According to DFT (r2SCAN), the (100) surface of La4SnSe3 (I4/mmm) (15.4 Å film) has an avg. NN distance r$_{NN}$ of 3.055 Å, a vertical distance between the film's topmost and bottommost nuclei of 12.94 Å and a shortest interatomic contact of 2.962 Å.
According to SevenNet-l3i5 (machine-learned potential), the (10-10) surface of Co2AlSi2 (P-3m1) (13.5 Å film) has a surface energy per unit area of 1.99 J/m2.